Calculated properties

| Compound | Space group | Theory | G [GPa] | Young modulus [GPa] | measured |
|---|---|---|---|---|---|
| ScRu₂OsAlSi₃ | P-1 | DFT (r2SCAN) | 87 | 228 | - |
| Cu(NO₃)₂ | P-1 | r2SCAN+U+rVV10 | 9 | 21 | - |
| CaSe₂ | Pa-3 | r2SCAN+rVV10 | 14.8 | 40 | - |
| HfRe3N6 | P63/mcm | DFT (r2SCAN) | 143 | 359 | - |
| CsCdAl2As3 | Ama2 | DFT (r2SCAN) | 22 | 58 | - |
| Ti2Nb4N3Cl6 | C2/m | r2SCAN+D4 | 16 | 44 | - |
| NaGd₂Al₃Si₂O₁₂ | I4₁/acd | DFT (r2SCAN) | 104 | 259 | - |
| GaTaO4 | C2/m | DFT (r2SCAN) | 71 | 191 | - |
| AlGeO₂(AsO₄) | P1 | DFT (r2SCAN) | 28 | 66 | - |
| W₂MoGaSi₅ | C2 | DFT (r2SCAN) | 165 | 397 | - |
| Ta | P4₁32 | DFT (r2SCAN) | 16 | 46 | Ta (Im-3m): shear modulus = 70 GPa; Ta (bcc, Im-3m): Young's modulus = 185.7 GPa (polycrystal, 298 K) |
| Lu2MnSi4 | Amm2 | DFT (r2SCAN) | 63 | 152 | - |
| Sr12Ca4BiAs3Te10 | R3m | r2SCAN+rVV10 | 22 | 56 | - |
| BiCu₂SbS₄ | Cm | r2SCAN+rVV10 | 23 | 59 | - |
| Ca4N2Se | Fd-3m | r2SCAN+rVV10 | 10 | 28 | - |
| AlB₃C₃ | R-3c | DFT (r2SCAN) | 123 | 303 | - |
| CaIn₃GeN₅ | C222₁ | DFT (r2SCAN) | 49 | 132 | - |
| TaW₃B₄ | Pm | DFT (PBEsol) | 175 | 449 | - |
| Ba₂PdGaSiP | Pmm2 | r2SCAN+rVV10 | 37 | 93 | - |
| Mg6ScZr5N12 | P2/c | DFT (r2SCAN) | 129 | 316 | - |
| Pd₅Cu₂Ga | P4/mmm | DFT (r2SCAN) | 38 | 106 | - |
| L10 PdAg | - | DFT (r2SCAN) | 44 | 118 | - |
| RbYMnTe3 | Cmcm | r2SCAN+rVV10 | 13 | 34 | - |
| AlNbN₂ | P6₃/mmc | DFT (r2SCAN) | 239 | 570 | - |